* low quartz (SiO₂), defect pair of B on the Si site and Zr on the Si site (BSi–ZrSi), charge -1, atom: O with 1 B at 1.46 Å and 1 Zr at 1.89 Å, 1.5 Å from the defect: PBEsol ΔSCF on r2SCAN geometries (remark: such values missed their lab check) change in oxygen 1s binding energy from its perfect-crystal value -2.89 eV
* a-InGaZnO (In:Ga:Zn = 5:1:6), O atom (bonded to 1 In and 3 Zn at 1.88 to 2.32 Å), melt-quench model no. 1, without defects: LAK on r2SCAN geometries (remark: such values missed their lab check; a learned potential made the glass) nuclear quadrupole coupling constant C_Q of ¹⁷O 3.41 MHz
* α-quartz GeO2 in P3121, B on O's site: DD-RSH-CAM (remark: a further charge may be stable) most positive stable charge 3 e
* dissociative electron ionisation of an isolated MoBr(CO)₄ molecule into MoBr(CO)₃⁺, neutral CO and 2 outgoing electrons: B2GP-PLYP-D3(BJ)//ωB97X-D3(BJ) (remark: not checked against measurements) thermodynamic threshold energy at 0 K 9.57 eV
* Ir(cod)Cp adsorbed on Ir(111), cod: 1,5-cyclooctadiene: r2SCAN+rVV10//rev-vdW-DF2 (remark: the same calculation in rev-vdW-DF2 missed its lab check on binding energies) harmonic-oscillator adsorption free energy at 10 Pa, 200 °C -0.22 eV, harmonic-oscillator adsorption free energy at 10 Pa, 300 °C 0.07 eV, harmonic-oscillator adsorption free energy at 10 Pa, 400 °C 0.36 eV
* melt-quenched amorphous InGaZnO₄ (quench rate 3 K/ps), O atom (bonded to 2 In and 1 Ga; to 3 In and 1 Ga without the defect; 3.92 Å from the defect) at interstitial H (charge -1; as a hydroxyl; nearest metals Ga at 2.4 Å, Ga at 2.4 Å, Zn at 2.5 Å, In at 3.1 Å and In at 3.2 Å): DFT (r2SCAN) (remark: not checked against measurements; a learned potential made the glass; metals trap two of the electrons, and in HSE06 such forms are almost never as stable as charge +1; includes a lasting rearrangement of the glass; without the cell's charged background, about 0.2 eV higher per unit of positive charge; with the core hole its sign may differ) initial-state chemical shift of the O 1s binding energy from its mean in the defect-free film -0.68 eV, initial-state contribution to the O 1s binding energy shift, referenced to the same atom with no defect present -0.34 eV
* gas-phase dissociative electron attachment e⁻ + TaCl4(OEt) → TaCl3(OEt) + Cl⁻: ωB97M-V//ωB97X-D3(BJ) (remark: not checked against measurements) thermodynamic threshold energy at 0 K 0.24 eV
* clean W(110), (cyclopentadienyl)tris(dimethylamido)hafnium adsorbed on a full inhibitor layer of butanoic acid (bound by nPrCOOH → C4H7O* + O* + ½ H2; 4.0 per nm²), 1.48 nm² periodic slab model: transition-state theory on rev-vdW-DF2//r2SCAN+rVV10 (remark: not checked against measurements; with estimated vibrations) molecular desorption activation energy from the local Arrhenius slope at 250 °C 0.76 eV, log10 of the rate constant for non-dissociative desorption in s⁻¹ at 150 °C 10.0, log10 of the rate constant for non-dissociative desorption in s⁻¹ at 250 °C 11.8, log10 of the rate constant for non-dissociative desorption in s⁻¹ at 350 °C 12.9
* wurtzite AlN in P63mc, Cl on N's site, charge -1, spin 1/2, about Cs symmetry, nucleus: Cl with 4 Al at 2.10 to 2.36 Å, part of the defect, 2.31 Å from the atom with the most spin: r2SCAN on HSE06 geometries (remark: the isotropic part lacks core polarization; in a test radical the isotropic part was over 25% off the all-electron value) isotropic hyperfine parameter A_iso of chlorine-35 4.04 MHz, b(³⁵Cl) (with A∥ = a + 2b) 6.21 MHz
* clean NiSi(010) (Pnma setting, b the shortest axis), F atom (bonded to Si of the surface) of reacted CH2F2 (split into CH2F (on Si) and F (on Si)), coverage 0.89 × 10¹⁴ cm⁻²: PBEsol ΔSCF on r2SCAN+rVV10 geometries (remark: its lab check passed, but had no case like this; the thin slab distorts; the surface is metastable, as it has a lower form; other products may be lower) Fermi-referenced F 1s XPS binding energy calibrated to a single measured peak 685.12 eV
* CH₃NC adsorbed on the Mo (321) facet: rev-vdW-DF2 shortest C-Mo distance (adsorbate C, surface Mo) 2.14 Å, shortest N-Mo distance (adsorbate N, surface Mo) 2.16 Å, longest intra-adsorbate C-N bond length 1.47 Å, intramolecular C–H bond length of the adsorbed species 1.10 Å
* solution-phase equilibrium [Sb(OH)₂(H₂O)₂]⁺ ⇄ [Sb(OH)₃] + H⁺ + H₂O (solvent: water): DLPNO-CCSD(T)/CBS//B3LYP-D4 plus ωB97M-V/SMD solvation with no outer waters and a literature proton hydration energy (remark: the same calculation in ωB97M-V/SMD missed its lab check; the method's mean absolute error on like measurements is 4.4 log units) pK_a at 25 °C -5.2
* hydroxylated m-ZrO₂(-111) with 4.5 bridging OH/nm², bis(ethylcyclopentadienyl)ruthenium adsorbed on a full inhibitor layer of bis(dimethylamino)dimethylsilane (bound by SiMe2(NMe2)2 + H* → SiC4H12N* + C2H7N; 2.3 per nm²), less one molecule per cell,, 1.33 nm² periodic slab model: HSE06-D3(BJ)//r2SCAN+rVV10 (remark: not checked against measurements) adsorption energy for molecular (undissociated) adsorption, negative if favourable -1.35 eV
* a-InZnO (In:Zn = 1:1), O atom (bonded to 2 In and 1 Zn at 1.98 to 2.16 Å), melt-quench model no. 2, without defects: HSE06 on r2SCAN geometries (remark: such values missed their lab check; a learned potential made the glass) nuclear quadrupole coupling constant C_Q of ¹⁷O 4.04 MHz
* wurtzite Ga₀.₇₅Sc₀.₂₅N containing 8.33 at.% boron relative to total cations, unstressed, disorder represented by a single Ga₃₂Sc₁₂B₄N₄₈ quasirandom cell: DFT-LDA (remark: the same calculation in HSE06 missed its lab check) calculated energy band gap (counting any defect levels) 2.1 eV
* (3OH + H₂O)/GaN(0001) with one adsorbate on each top-layer Ga, surface Ga atom (bonded to O and 3 N; 1.8 Å below the surface's top heavy atom; one of 12 alike): PBEsol ΔSCF on r2SCAN+rVV10 geometries (remark: its lab check passed, but had no case like this; the slab has an unscreened polarization field; the surface is metastable, as it has a lower form; its calibration, in a metal, may not carry over) EB(Ga 2p3/2) (E_vac = 0, calibrated to one experimental line) 1121.97 eV
* reactant complex of the gas-phase ligand exchange Pt(acac)2 + BH3 → PtH(acac) + BH2OC(CH3)(CHC(CH3)(O)), singlet; acac: acetylacetonate: ωB97X-D3(BJ) entropy change from the isolated reactants at 298 K and 1 bar -132.7 J/(mol K), length of the additional C-B bond between the two reactants 1.83 Å, MBO of the extra C–B bond between the two reactants 0.56, sum of Hirshfeld charges on the atoms of the first reactant 0.39 e
* the reaction Zn(C2H5)Cl* → ZnCl* + C2H5* on Co(0001): harmonic transition-state theory on r2SCAN+rVV10//rev-vdW-DF2 (remark: the same calculation in rev-vdW-DF2 missed its lab check on barriers; only an estimate, as no saddle converged; a reactant or product has no intact minimum) log₁₀(k_−1/s⁻¹), reverse step, per site with θ = 1 for each reacting adsorbate, T = 300 °C 3.8
* zinc blende Ge₀.₅Si₀.₅, Fe on the Ge site (FeGe), ordered model, charge q = 0: DFT (r2SCAN) diagonal element of the isotropic on-site force-constant matrix of Fe 15.6 eV/Å²
* reaction SiH2Cl2* → SiHCl2* + H* on Si-terminated CoSi2(111) precovered with 5.4 SiCl per nm², periodic surface cell of 1.12 square nanometres: optB88-vdW//rev-vdW-DF2 (remark: the same calculation in rev-vdW-DF2 missed its lab check on clean surfaces' barriers) forward barrier Ea,fwd, referenced to the adsorbed reactant 0.87 eV, reverse barrier referenced to the products adsorbed separately 1.04 eV, apparent activation energy relative to the gas-phase reactant 0.20 eV
* aqueous cleavage of the Sn-O bond of Sn(CH3)(OH)2-OSn(OH)2CH3 (a cluster model of a tin-oxo resist) by two HF, 3 extra explicit H2O, [preassociated etchant] = 1 M, via initial coordination of the entering group to the metal: r2SCAN-D4/SMD//B3LYP-D4 (remark: this method missed its lab check; the metal has fewer neighbors than in many solids, so may react far more easily than its film; the metal may hold too few waters; ωB97M-V's barriers on metals are below measured ones; forms with a further bridge, which can be much lower, were left out) Δ‡G at 25 °C (greatest increase from the reactants or any preceding local minimum) 39.3 kJ mol⁻¹, decadic logarithm of the Eyring–Polanyi rate per bond in s⁻¹ at 25 °C with the pre-formed etchant complex at 1 mol dm⁻³ 5.9
* a-Si:H with C_H = 10 at.% (simulation cell: H₁₂Si₁₀₈), reaction Si-H + HF → Si-F + H2 of one molecule with one Si-H bond, at one 1.5 Å bond picked for a low product, with the attacked Si bonded to 1 H and 3 Si, and the leaving H to 1 Si: rev-vdW-DF2 on r2SCAN+rVV10 geometries (remark: barely checked against measurements; a learned potential made the glass; some cells of the glass have a lower form; probably about 0.2 eV too low, to judge by coupled cluster on molecules) ΔE‡ (relative to the separated gas molecule and glass) 0.98 eV
* amorphous HfO₂ surface with an F coverage of 6.7 nm⁻², reaction Hf(CH3)2* + F* + Al(CH3)3(g) → Hf(CH3)3* + AlF(CH3)2(g) at a top Hf atom (originally bonded to 5 F and 1 O), in-plane supercell area: 1.19 nm2: r2SCAN+rVV10 (remark: not checked against measurements; a state may be metastable; one patch of a glass that a learned potential made; the surface is metastable, as it has a lower form) energy of reaction for ligand uptake 0.61 eV
* Mo(C₆H₆)₂ adsorbed on Si-terminated t-MoSi₂(112): detailed balance with unit sticking on rev-vdW-DF2 (remark: this method missed its lab check on binding energies) log10 of the thermal desorption rate constant k_des in s⁻¹ at 200 °C 6.6, log10 of the thermal desorption rate constant k_des in s⁻¹ at 300 °C 8.4, log10 of the thermal desorption rate constant k_des in s⁻¹ at 400 °C 9.5